| Compound | Space group | Case | Theory | Remark | Zinc-67 nuclear quadrupole coupling constant (NQCC) [MHz] | Nuclear quadrupole coupling asymmetry η |
|---|---|---|---|---|---|---|
| InGaZnO4 | P2/m | Fe on Ga's site, Ga and Zn ordered in rows, charge +1, spin 2, about Cs symmetry, nucleus: Zn with 4 O at 1.97 to 2.00 Å, 3.33 Å from the atom with the most spin, mean of 2 alike | hybrid DFT (HSE06) | the sign means little, as η is near 1 | 7.86 | 0.95 |